First-principles data

transition-state theory on r2SCAN+rVV10 run on amorphous SiOCN with 11% H (modelled as Si40O40N18C10H14), reaction Si-O + NH3 → Si-NH2 + H-O of one molecule with one Si-O bond, at one 1.68 Å bond picked for a low transition state, with the attacked Si bonded to 2 O, 1 N and 1 C, and the leaving O to 2 Si at an angle of 153° to the bond (remark: not checked against measurements; the glass is a bond-switching model; other bonds change too; the highest of 2 saddles; no tunnelling or back reaction) finished: common logarithm of the rate per bond in s⁻¹ at sorption equilibrium with 1 bar of gas at 400 °C = 0.5, common logarithm of the rate per bond in s⁻¹ at sorption equilibrium with 1 bar of gas at 900 °C = 2.6
transition-state theory on r2SCAN+rVV10 run on a-Si3N4, reaction Si-N + NH3 → Si-NH2 + H-N of one molecule with one Si-N bond, at one 1.74 Å bond picked as typical, with the attacked Si bonded to 4 N, and the leaving N to 3 Si at angles of 109° and 130° to the bond (remark: not checked against measurements; a learned potential made the glass; other bonds change too; the attacked bond doesn't fully break; a higher saddle may lie on the way; no tunnelling or back reaction) finished: common logarithm of the rate per bond in s⁻¹ at sorption equilibrium with 1 bar of gas at 400 °C = -16.2, common logarithm of the rate per bond in s⁻¹ at sorption equilibrium with 1 bar of gas at 900 °C = -7.3
transition-state theory on r2SCAN+rVV10 run on a-Zn2SiO4, reaction Si-O + HF → Si-F + H-O of one molecule with one Si-O bond, at one 1.65 Å bond picked as typical, with the attacked Si bonded to 4 O, and the leaving O to 1 Si and 2 Zn at angles of 117° and 134° to the bond (remark: not checked against measurements; a learned potential made the glass; other bonds change too; may be several orders of magnitude too high; the search is unsure in glasses with a metal; the highest of 3 saddles; no tunnelling or back reaction) finished: common logarithm of the rate per bond in s⁻¹ at sorption equilibrium with 1 bar of gas at 25 °C = -9.2
transition-state theory on r2SCAN+rVV10 run on a-SiO2 with OH:Si = 1:6 (Si36O75H6 cell), reaction Si-O + HCl → Si-Cl + H-O of one molecule with one Si-O bond, at one 1.64 Å bond picked as typical, with the attacked Si bonded to 4 O, and the leaving O to 2 Si at an angle of 132° to the bond (remark: not checked against measurements; the glass is a bond-switching model; may be several orders of magnitude too high; the highest of 2 saddles; includes a lasting rearrangement of the glass; no tunnelling or back reaction) finished: common logarithm of the rate per bond in s⁻¹ at sorption equilibrium with 1 bar of gas at 25 °C = -22.5
transition-state theory on r2SCAN+rVV10 run on a-Si2N2O, reaction Si-O + H2O → Si-OH + H-O of one molecule with one Si-O bond, at one 1.64 Å bond picked as typical, with the attacked Si bonded to 1 O and 3 N, and the leaving O to 2 Si at an angle of 114° to the bond (remark: not checked against measurements; a learned potential made the glass; other bonds change too; the attacked bond doesn't fully break; no tunnelling or back reaction) finished: common logarithm of the rate per bond in s⁻¹ at sorption equilibrium with 1 bar of gas at 400 °C = -10.5, common logarithm of the rate per bond in s⁻¹ at sorption equilibrium with 1 bar of gas at 900 °C = -4.0
transition-state theory on r2SCAN+rVV10 run on amorphous GeS2, reaction Ge-S + H2O → Ge-OH + H-S of one molecule with one Ge-S bond, at one 2.23 Å bond picked as typical, with the attacked Ge bonded to 4 S, and the leaving S to 2 Ge at an angle of 109° to the bond (remark: not checked against measurements; a learned potential made the glass; other bonds change too; may be several orders of magnitude too high; rough, as the saddle's unstable mode wasn't resolved; no tunnelling or back reaction) finished: common logarithm of the rate per bond in s⁻¹ at sorption equilibrium with 1 bar of gas at 25 °C = -8.3
transition-state theory on r2SCAN+rVV10 run on amorphous ZrSiO4, reaction Zr-O + H2O → Zr-OH + H-O of one molecule with one Zr-O bond, at one 2.02 Å bond picked for a low product, with the attacked Zr bonded to 6 O, and the leaving O to 3 Zr at angles of 92° and 159° to the bond (remark: not checked against measurements; a learned potential made the glass; other bonds change too; may be several orders of magnitude too high; the search is unsure in glasses with a metal; rough, as the saddle's unstable mode wasn't resolved; the attacked bond doesn't fully break; a higher saddle may lie on the way; no tunnelling or back reaction) finished: common logarithm of the rate per bond in s⁻¹ at sorption equilibrium with 1 bar of gas at 25 °C = -18.4
transition-state theory on r2SCAN+rVV10 run on a-Al2O3, reaction Al-O + H2O → Al-OH + H-O of one molecule with one Al-O bond, at one 1.79 Å bond picked as typical, with the attacked Al bonded to 4 O, and the leaving O to 3 Al at angles of 125° and 134° to the bond (remark: not checked against measurements; a learned potential made the glass; other bonds change too; may be several orders of magnitude too high; the search is unsure in glasses with a metal; the attacked bond doesn't fully break; no tunnelling or back reaction) finished: common logarithm of the rate per bond in s⁻¹ at sorption equilibrium with 1 bar of gas at 25 °C = -33.7
transition-state theory on r2SCAN+rVV10 run on amorphous HfO2, reaction Hf-O + H2 → Hf-H + H-O of one molecule with one Hf-O bond, at one 2 Å bond picked as typical, with the attacked Hf bonded to 5 O, and the leaving O to 4 Hf at angles of 102°, 108° and 123° to the bond (remark: not checked against measurements; a learned potential made the glass; other bonds change too; the search is unsure in glasses with a metal; rough, as the saddle's unstable mode wasn't resolved; the attacked bond doesn't fully break; a higher saddle may lie on the way; no tunnelling or back reaction) finished: common logarithm of the rate per bond in s⁻¹ at sorption equilibrium with 1 bar of gas at 400 °C = -9.7, common logarithm of the rate per bond in s⁻¹ at sorption equilibrium with 1 bar of gas at 900 °C = -3.0
transition-state theory on r2SCAN+rVV10 run on a-TiSi2O6, reaction Ti-O + H2O → Ti-OH + H-O of one molecule with one Ti-O bond, at one 1.75 Å bond picked for a low transition state, with the attacked Ti bonded to 4 O, and the leaving O to 2 Ti at an angle of 99° to the bond (remark: not checked against measurements; a learned potential made the glass; other bonds change too; may be several orders of magnitude too high; the search is unsure in glasses with a metal; the attacked bond doesn't fully break; counted from a lower form of the glass; no tunnelling or back reaction) finished: common logarithm of the rate per bond in s⁻¹ at sorption equilibrium with 1 bar of gas at 25 °C = -1.8
transition-state theory on r2SCAN+rVV10 run on phosphosilicate glass (PSG) with P:Si = 1:8 (Si32P4O74 model), reaction P=O + NH3 → P(NH2)-OH of one molecule with one P=O bond, at one 1.46 Å bond picked as typical, with the attacked P bonded to O at 1.46, O at 1.55, O at 1.57 and O at 1.58 Å, and the double bond's O to 1 P (remark: not checked against measurements; the glass is a bond-switching model; other bonds change too; no tunnelling or back reaction) finished: common logarithm of the rate per bond in s⁻¹ at sorption equilibrium with 1 bar of gas at 400 °C = -6.5, common logarithm of the rate per bond in s⁻¹ at sorption equilibrium with 1 bar of gas at 900 °C = -1.5
transition-state theory on r2SCAN+rVV10 run on a-Al2SiO5, reaction Si-O + H2O → Si-OH + H-O of one molecule with one Si-O bond, at one 1.6 Å bond picked as typical, with the attacked Si bonded to 4 O, and the leaving O to 2 Si at an angle of 137° to the bond (remark: not checked against measurements; a learned potential made the glass; other bonds change too; the search is unsure in glasses with a metal; rough, as the saddle's unstable mode wasn't resolved; the attacked bond doesn't fully break; a higher saddle may lie on the way; no tunnelling or back reaction) finished: common logarithm of the rate per bond in s⁻¹ at sorption equilibrium with 1 bar of gas at 400 °C = -8.1, common logarithm of the rate per bond in s⁻¹ at sorption equilibrium with 1 bar of gas at 900 °C = -2.8
transition-state theory on r2SCAN+rVV10 run on hydrogenated amorphous silicon, with 10% H (modelled as H12Si108), reaction Si-H + HF → Si-F + H2 of one molecule with one Si-H bond, at one 1.49 Å bond picked for a low transition state, with the attacked Si bonded to H at 1.49, H at 1.49, Si at 2.30 and Si at 2.30 Å, and the leaving H to Si at 1.49 Å, the 2nd of 2 such (remark: not checked against measurements; a learned potential made the glass; other bonds change too; some cells of the glass have a lower form; may be several orders of magnitude too high; the highest of 2 saddles; no tunnelling or back reaction) finished: common logarithm of the rate per bond in s⁻¹ at sorption equilibrium with 1 bar of gas at 25 °C = -11.9
transition-state theory on r2SCAN+rVV10 run on amorphous Ta2O5, reaction Ta-O + NH3 → Ta-NH2 + H-O of one molecule with one Ta-O bond, at one 2.07 Å bond picked as typical, with the attacked Ta bonded to 6 O, and the leaving O to 3 Ta at angles of 106° and 106° to the bond (remark: not checked against measurements; a learned potential made the glass; other bonds change too; the search is unsure in glasses with a metal; rough, as the saddle's unstable mode wasn't resolved; the attacked bond doesn't fully break; a higher saddle may lie on the way; no tunnelling or back reaction) finished: common logarithm of the rate per bond in s⁻¹ at sorption equilibrium with 1 bar of gas at 400 °C = -8.9, common logarithm of the rate per bond in s⁻¹ at sorption equilibrium with 1 bar of gas at 900 °C = -3.2
transition-state theory on r2SCAN+rVV10 run on a-La2Si2O7, reaction Si-O + H2O → Si-OH + H-O of one molecule with one Si-O bond, at one 1.6 Å bond picked as typical, with the attacked Si bonded to 4 O, and the leaving O to 1 Si and 2 La at angles of 124° and 134° to the bond (remark: not checked against measurements; a learned potential made the glass; other bonds change too; the search is unsure in glasses with a metal; the highest of 3 saddles; rough, as the saddle's unstable mode wasn't resolved; a higher saddle may lie on the way; no tunnelling or back reaction) finished: common logarithm of the rate per bond in s⁻¹ at sorption equilibrium with 1 bar of gas at 400 °C = -3.1, common logarithm of the rate per bond in s⁻¹ at sorption equilibrium with 1 bar of gas at 900 °C = 0.2
transition-state theory on r2SCAN+rVV10 run on fluorosilicate glass (SiOF) with 7% F (modelled as Si36F8O68), reaction Si-O + NH3 → Si-NH2 + H-O of one molecule with one Si-O bond, at one 1.63 Å bond picked for a low transition state and for a low product, with the attacked Si bonded to 4 O, and the leaving O to 2 Si at an angle of 123° to the bond (remark: not checked against measurements; the glass is a bond-switching model; other bonds change too; no tunnelling or back reaction) finished: common logarithm of the rate per bond in s⁻¹ at sorption equilibrium with 1 bar of gas at 400 °C = 1.2, common logarithm of the rate per bond in s⁻¹ at sorption equilibrium with 1 bar of gas at 900 °C = 2.7